Computed values

* GaB2AsO6 (C2): r2SCAN energy of formation -2.1 eV per atom